r2SCAN gives the point defect O_i (q = 0) in HfTaNbN3 (#156) (vs. pure elements, 48 atoms/cell) (remark: doubtful) a formation energy of 0.59 eV. SevenNet-0 (machine-learned potential) gives a neutral Zn vacancy (site 2 of 2) in ZrTiIr2Co2Zn2 (P-4m2) (32-atom cell, from the pure elements) a formation energy of 2.05 eV. PET-OMat-S (machine-learned potential) predicts that the point defect V_Te (q = 0) (next to 2 Hg and 2 Zn) in ordered Hg0.5Zn0.5Se0.5Te0.5 (#6) (vs. pure elements, 24 atoms/cell) has a formation energy of 1.47 eV. HSE06 predicts that a neutral H interstitial in Sc3Si5 (P1) (32-atom cell, Si-rich) (remark: doubtful: it includes the strain energy of another functional's geometry) has a formation energy of 0.34 eV. GAM gives a neutral Ga interstitial in Ga6Ge5 (R-3c) (44-atom cell, Ga-rich) (remark: doubtful: it includes the strain energy of another functional's geometry) a formation energy of 2.00 eV. vdW-DF-cx gives a neutral B interstitial in CaLaAuGe (F-43m) (32-atom cell, from the pure elements) (remark: doubtful: it includes the strain energy of another functional's geometry) a formation energy of 1.66 eV. r2SCAN predicts that a neutral Cr vacancy in LaZr2CrN4 (P21/m) (32-atom cell, from the pure elements) has a formation energy of -0.29 eV. PET-OMAD-S (machine-learned potential) predicts that a neutral Si-on-Ge antisite (site 4 of 4) in GeSiC (P1) (48-atom cell, from the pure elements) has a formation energy of -0.54 eV. r2SCAN gives the point defect V_Ag (q = 0) in CaAg2SnS4 (#121) (vs. pure elements, 32 atoms/cell) a formation energy of 1.37 eV. PET-OMat-S (machine-learned potential) predicts that the point defect V_Co (q = 0) (site 1 of 2) in RhCo3Al4 (#123) (vs. pure elements, 32 atoms/cell) has a formation energy of 1.40 eV. r²SCAN+D3(BJ) gives the point defect V_Cu (q = 0) in Pd2CuSn (#123) (vs. pure elements, 32 atoms/cell) a formation energy of 0.54 eV. r²SCAN+D4+SOC gives a neutral As vacancy (site 3 of 4) in In3Ga3P2As4 (P1) (24-atom cell, from the pure elements) (remark: doubtful: it includes the strain energy of another functional's geometry) a formation energy of 2.52 eV. r2SCAN predicts that the point defect F_i (q = 0) in BaAg2ZnF8 (#2) (vs. pure elements, 36 atoms/cell) has a formation energy of -1.36 eV. PET-OMat-S (machine-learned potential) predicts that the point defect V_Ni (q = 0) (next to 8 Al, 2 Ni and 2 Pt) in TiPtNi3Al5 (#1) (vs. pure elements, 30 atoms/cell) has a formation energy of 1.06 eV. PBEsol predicts that the point defect V_Ru (q = 0) in LaRu2Ga3 (#191) (vs. pure elements, 36 atoms/cell) has a formation energy of 0.61 eV. r2SCAN gives the point defect S_Se (q = 0) (site 3 of 3) in ordered Mg0.125Zn0.875S0.625Se0.375 (#156) (vs. pure elements, 48 atoms/cell) a formation energy of -0.33 eV. r2SCAN gives a neutral N interstitial in SrCu3 (C2/m) (36-atom cell, Sr-rich) a formation energy of -0.45 eV. PET-MAD-S 1.6 (machine-learned potential) gives the point defect V_Zr (q = 0) (site 2 of 2) in ordered Hf0.6Zr0.4N (#8) (vs. pure elements, 30 atoms/cell) a formation energy of 2.91 eV. LDA predicts that the point defect Ti_Mo (q = 0) (next to 4 Mo and 4 Ti) in TiNbMo2 (#216) (vs. pure elements, 32 atoms/cell) (remark: doubtful: it includes the strain energy of another functional's geometry) has a formation energy of 0.10 eV. HSE06 gives the point defect V_O (q = 0) (next to 3 Ga and 1 Sc) in Sc2Ga2GeO8 (#12) (vs. pure elements, 26 atoms/cell) a formation energy of 5.02 eV. HSE06 predicts that the point defect Ge_Si (q = 0) (site 1 of 5) in Sn2Si5Ge7 (#1) (vs. pure elements, 28 atoms/cell) (remark: doubtful: it includes the strain energy of another functional's geometry) has a formation energy of -0.05 eV. PBEsol gives the point defect V_Mg (q = 0) in MgZn2O3 (#119) (vs. pure elements, 30 atoms/cell) a formation energy of 8.20 eV. r²SCAN+D3(BJ)+SOC gives the point defect Y_Pt (q = 0) in MgYPt2 (#225) (vs. pure elements, 32 atoms/cell) (remark: doubtful: it includes the strain energy of another functional's geometry) a formation energy of 1.92 eV. PET-OMAD-S (machine-learned potential) gives the point defect Kr_i (q = 0) in K2ZnO2 (#72) (vs. pure elements, 30 atoms/cell) a formation energy of 2.84 eV. HSE06 gives the point defect V_Zr (q = 0) (next to 2 Sc and 9 Zr) in ScZr7 (#71) (Zr-rich environment, 24 atoms per supercell) (remark: doubtful: it includes the strain energy of another functional's geometry) a formation energy of 2.04 eV. r²SCAN+SOC gives the point defect Al_Ga (q = 0) (site 2 of 3) in InGa3Al3Sb7 (#44) (vs. pure elements, 28 atoms/cell) (remark: doubtful: it includes the strain energy of another functional's geometry) a formation energy of -0.07 eV. PBEsol predicts that a neutral vanadium-on-Si antisite in V6AuSi (#200) (vs. pure elements, 32 atoms/cell) has a formation energy of 1.34 eV. HSE06 gives the point defect V_Ge (q = 0) (site 2 of 4) in ordered Sn0.2Ge0.8S0.4Se0.6 (#160) (vs. pure elements, 40 atoms/cell) (remark: doubtful: it includes the strain energy of another functional's geometry) a formation energy of -0.07 eV. vdW-DF2 predicts that the point defect V_Sn (q = 0) (next to 12 Ag) in Ag11CuSn3Sb (#25) (vs. pure elements, 32 atoms/cell) (remark: doubtful: it includes the strain energy of another functional's geometry) has a formation energy of -0.65 eV. SCAN+rVV10 predicts that the point defect V_In (q = 0) (next to 2 N) in In6NPSb4 (#25) (vs. pure elements, 24 atoms/cell) (remark: doubtful: it includes the strain energy of another functional's geometry) has a formation energy of 2.36 eV. r2SCAN predicts that the point defect V_O (q = 0) (site 1 of 5) in Lu2Si2O7 (#11) (vs. pure elements, 44 atoms/cell) has a formation energy of 6.09 eV. SevenNet-0 (machine-learned potential) predicts that a neutral F interstitial in Mg2Cd3Zn3S8 (Pm) (32-atom cell, from the pure elements) has a formation energy of -2.81 eV.